We ran Stillinger-Weber (force field) on CdHgZnTe3 [Imm2] and found that its bulk modulus B is 46 GPa.

We ran DFT (PBEsol) on Sr2ZrPbO6 [R3] and found that its bulk modulus B is 132 GPa.

When BiAsTe3 [P2_1/m] is calculated with DFT (PBEsol), the bulk modulus B is 28 GPa.

We ran DFT (PBEsol) on Al4PAs3 [P3m1] and found that its bulk modulus B is 76 GPa.

When Cu2Bi2O2SSe [P4mm] is calculated with HSE06+D3(BJ), the bulk modulus B is 102 GPa.

We ran SevenNet-l3i5+D3(BJ) (machine-learned potential) on CaGeF6 [Fm-3m] and found that its bulk modulus B is 63 GPa.

We ran DFT (PBEsol) on LaNbSe4 [P2/c] and found that its bulk modulus B is 60 GPa.

We ran DFT (PBEsol) on Zr2AgCu [P4mm] and found that its bulk modulus B is 124 GPa.

When CaMg2Au2 [I4/mmm] is calculated with PET-MAD-S 1.6 (machine-learned potential), the bulk modulus B is 62 GPa.

When LuSc2InN [P4/mmm] is calculated with DFT (PBEsol), the bulk modulus B is 111 GPa.

We ran PET-MAD-S 1.6 (machine-learned potential) on Y3Ag2AuCu3In3 [Imm2] and found that its bulk modulus B is 77 GPa.

We ran hybrid DFT (HSE06) on La2Pt2Mg [Immm] and found that its bulk modulus B is 83 GPa.

We ran DFT (PBEsol) on TiIr3O8 [R-3] and found that its bulk modulus B is 307 GPa.

We ran PET-MAD-S 1.6+D3(BJ) (machine-learned potential) on SnSi4C5 [I-4m2] and found that its bulk modulus B is 197 GPa.

When MgSnBi2 [I-42d] is calculated with DFT (PBEsol), the bulk modulus B is 33 GPa.

We ran MACE-MPA-0 (machine-learned potential) on CaY2P [R-3m] and found that its bulk modulus B is 35 GPa.

We ran PET-OMat-S (machine-learned potential) on Sr3Cu2AgAs3 [R32] and found that its bulk modulus B is 53 GPa.

When NaCdBi [F-43m] is calculated with SOGGA, the bulk modulus B is 33 GPa.

When Cu3AgSi2Se6 [P1] is calculated with DFT (PBEsol), the bulk modulus B is 71 GPa.

We ran DFT (PBEsol) on HfAuGa [F-43m] and found that its bulk modulus B is 137 GPa.

We ran PET-OMat-S (machine-learned potential) on Fe3Ni3Zn2C2 [Fmmm] and found that its bulk modulus B is 196 GPa.

When RhPtAl2 [Fm-3m] is calculated with SevenNet-0 (machine-learned potential) (remark: doubtful: the cell is unstable against strain in DFT), the bulk modulus B is 189 GPa.

In the lab, ScAlO3 (orthorhombic perovskite, Pnma) shows a bulk modulus of 218 GPa (298 K). When ScAlO3 [R3c] is calculated with PET-OMat-S (machine-learned potential), the bulk modulus B is 178 GPa.

When Ni5Si [Cmmm] is calculated with DFT (PBEsol), the bulk modulus B is 237 GPa.